Computed values

LaHfPd2 (P4/mmm) by MACE-MPA-0 (machine-learned potential) -> c44 21.53 GPa, ν (Hill average) 0.342, longitudinal wave speed c_L in a polycrystal 3.309 km/s, polycrystalline transverse sound velocity 1.623 km/s, Debye temperature from elastic constants 195.3 K
orthorhombic AlNbO4 (aluminum niobium oxide) (Cmmm), +1.5% axial strain in the [100] direction by SCAN+rVV10 -> calculated E_g (direct) 1.774 eV
tetragonal Cr-Al compound Cr5Al (P4/mmm) by HSE06 hybrid DFT (remark: doubtful) -> calculated VBM–CBM gap 0.00 eV
monoclinic Sr-In-Sn compound SrInSn4 (C2/m) by DFT (PBEsol) -> a-axis length 8.356 angstrom, b-axis length 10.53 angstrom, c lattice constant 4.586 angstrom, theoretical density 6.637 g/cm^3, ⟨d_NN⟩ 3.101 angstrom, average nearest-neighbor distance around Sr (CN = 14) 3.604 angstrom
MoO3-II (P21/m), +1.5% uniaxial strain along [001] by rVV10 -> strain energy 0.287 meV/atom, uniaxial stress σ (positive in tension) 0.462 GPa
tetragonal Ta4AlSi (tantalum aluminum silicide) (I422) by HSE06 hybrid DFT -> atomic volume 16.5 Å³/atom
rhombohedral Hf3ZrN3 (hafnium zirconium nitride) (R3m) by SevenNet-0 (machine-learned potential) -> modulus of rigidity (Hill average) 57.06 GPa, E_Hill 155.5 GPa, c11 276.0 GPa, c12 144.7 GPa, c13 149.2 GPa, c33 260.1 GPa
In2Al3P5 (I-4m2) by vdW-DF3-opt2 -> atomic volume 22.6 Å³/atom
triclinic As4S3O (P1), biaxially strained by +3% in the (001) plane, cell otherwise fixed by HSE06+D3(BJ) -> calculated E_g (direct) 1.004 eV, strain energy 11.47 meV/atom, direction-averaged in-plane stress σ_ip (positive for tension) 2.741 GPa
CaScTaPt2 (I-4m2) by HSE06 hybrid DFT -> calculated VBM–CBM gap 0.00 eV
orthorhombic Hg3CdS2Se2 (Cmm2) by DFT-LDA (remark: without LO-TO splitting) -> top zone-centre optical mode 272 cm⁻¹
CdLa3O (Pm-3m), +2% uniaxial strain along [110], other dimensions held by r2SCAN+D3(BJ) -> calculated VBM–CBM gap 0.00 eV